Rb2Tl2GeO4 (space group P21/m) | r2SCAN+rVV10 shifted to the HSE06 gap | principal refractive index at 589 nm (axis inclined 24° to c) 2.28 | b-axis refractive index at 589 nm 2.30 | refractive index for 589 nm light polarised at an angle of 16° to the a-axis 2.45
NbLi$_3$O$_4$ (space group #13) | r2SCAN shifted to the HSE06 gap | n (E ∥ a, λ = 589 nm) 2.00 | b-axis refractive index at 589 nm 2.00 | refractive index at 589 nm normal to the ab plane 2.06
SrBi2S4 (space group R-3m) | r2SCAN shifted to the HSE06 gap+SOC | RI at 589 nm (polarization ⊥ c) 4.04 | n$_c$(589 nm) 3.34
InAgTeSe (space group #9) | r2SCAN+rVV10 shifted to the HSE06 gap | principal refractive index at 589 nm (axis inclined 53° to c) 3.22 | refractive index for 589 nm light polarised at an angle of 18° to the a-axis 3.27 | b-axis refractive index at 589 nm 3.27
WNa$_3$O$_4$Cl (space group #129) | r2SCAN shifted to the HSE06 gap | RI at 589 nm (polarization ⊥ c) 1.70 | n$_c$(589 nm) 1.73
Bi$_2$Ba$_3$TeO$_9$ (space group #165) | r2SCAN shifted to the HSE06 gap | RI at 589 nm (polarization ⊥ c) 2.32 | n$_c$(589 nm) 2.27
Tl2Zn(H2P2O7)2·2H2O (space group P-1) | r2SCAN shifted to the HSE06 gap+SOC | refractive index for 589 nm light polarised at an angle of 41° to the a-axis 1.66 | n (λ = 589 nm, E at 27° to b) 1.66 | principal refractive index at 589 nm (axis inclined 24° to c) 1.69
UMn$_2$Li$_3$S$_6$ (space group #12) | r2SCAN shifted to the HSE06 gap | n(589 nm) nearly ⊥ ab 2.72 | b-axis refractive index at 589 nm 3.25 | refractive index for 589 nm light polarised at an angle of 3° to the a-axis 3.28
Ni$_2$K$_3$SbO$_6$ (space group #12) | r2SCAN+U shifted to the HSE06 gap | refractive index at 589 nm normal to the ab plane 1.84 | refractive index for 589 nm light polarised at an angle of 27° to the a-axis 1.92 | n (λ = 589 nm, E at 27° to b) 1.93
GaFeLi$_2$O$_4$ (space group #10) | r2SCAN+U shifted to the HSE06 gap | refractive index at 589 nm normal to the ab plane 1.92 | n (E ∥ a, λ = 589 nm) 2.05 | b-axis refractive index at 589 nm 2.06
C18H28N2O2 (space group P-1) | r2SCAN+rVV10 shifted to the HSE06 gap | principal refractive index at 589 nm (axis inclined 43° to c) 1.59 | n (λ = 589 nm, E at 37° to b) 1.77 | refractive index for 589 nm light polarised at an angle of 36° to the a-axis 1.79
C$_6$H$_{11}$NO$_2$ (space group #2) | r2SCAN+rVV10 shifted to the HSE06 gap | n (λ = 589 nm, E at 56° to b) 1.58 | principal refractive index at 589 nm (axis inclined 43° to c) 1.63 | refractive index for 589 nm light polarised at an angle of 44° to the a-axis 1.68
MgV2O4 (space group P1) | r2SCAN+U shifted to the HSE06 gap | refractive index for 589 nm light polarised at an angle of 46° to the a-axis 2.11 | n (λ = 589 nm, E at 36° to b) 2.18 | principal refractive index at 589 nm (axis inclined 45° to c) 2.27
LiY(BH4)4 (space group P-42m) | r2SCAN+rVV10 shifted to the HSE06 gap | RI at 589 nm (polarization ⊥ c) 1.65 | n$_c$(589 nm) 1.61
Ag2ZnIn2S5 (space group Cm) | r2SCAN shifted to the HSE06 gap | b-axis refractive index at 589 nm 2.49 | refractive index (589 nm, nearly ⊥ bc plane) 2.67 | principal refractive index at 589 nm (axis inclined 5° to c) 2.76
MgGd$_2$Na$_2$Si$_4$O$_{12}$F$_2$ (space group #14) | r2SCAN shifted to the HSE06 gap | b-axis refractive index at 589 nm 1.62 | principal refractive index at 589 nm (axis inclined 5° to c) 1.64 | refractive index (589 nm, nearly ⊥ bc plane) 1.65